Computed values

r2SCAN predicts that Al3GaMn (Imma, #74) has a magnetic moment of 0.00 μB per atom.
r²SCAN+rVV10 gives HgDy4Se2 (R-3m, #166) a bulk modulus of 71 GPa.
r2SCAN gives AlCuTi (Amm2, #38) a largest atomic moment of 1.07 μB, a magnetisation of 0.35 T, a size of the spin polarisation at Fermi level of 17 % and a lead of parallel spins over the best other order of 20 meV per magnetic atom.
HSE06 predicts that BaGeTeO6 (P-6c2, #188) has a calculated least direct gap of 5.26 eV.
HSE06 predicts that HfOS (P213) has a formation energy of -2.70 eV per atom.
HSE06 predicts that Sr2Pd5As3 (Ibam) has a calculated band gap of 0.00 eV.
evGW0 from r²SCAN predicts that GaInMgO4 (R3m, #160) has a least direct gap by evGW0 of 4.71 eV.
r²SCANh gives Ta16Sr7BaO48 (Cm, #8) a magnetic moment of 0.00 μB per atom.